Calculations on molybdenum incorporated on the niobium sublattice in K2NbBiO6 (Fm-3m, cubic) (1 in every 4 substituted) with DFT-PBE yield an a-axis length of 8.279 Å, an average distance from the dopant site to its 6 nearest neighbors of 1.930 Å and a ΔV/V (per-atom volumes) of 1.115 %.
With DFT-PBEsol, we obtain for a (10-10) slab of Al2S3 (R-3c, rhombohedral) (t_film = 7.0 Å) a surface formation energy of 0.58 J/m2.
With DFT-PBE, we obtain for a neutral In vacancy in In2AlAs3 (Cm) (30-atom cell) (remark: doubtful) a calculated largest eigenvalue gap in the neighborhood of the Fermi level of 0.220 eV.
Calculations on a neutral thorium vacancy defect in ThIrGa (P31m, trigonal) (27-atom host supercell) with DFT-PBEsol yield a density of states within about 0.4 eV of the Fermi energy of 0.679 states/eV per atom.
With HSEsol, we obtain for Sb2SSeI2 (Pmn2_1, orthorhombic) a calculated largest eigenvalue gap in the neighborhood of the Fermi level of 1.996 eV and a calculated occupied-unoccupied gap of 1.996 eV.
Calculations on a 2D sheet of Sc2Ge2S5 (P-3m1, trigonal) (1L nanosheet) with HSE03 yield a calculated minimum direct band gap of 1.355 eV.
Calculations on a (100) slab of ordered Ge0.4Si0.6 (C2/m, monoclinic) (9.8-Å-thick slab passivated with hydrogen) with DFT-PBE yield a conduction band minimum below the vacuum level of 3.36 eV.
Calculations on a (11-20) slab of InAl2Sb3 (P3m1, trigonal) (t_film = 4.4 Å) with HSEsol yield an IP of 5.50 eV.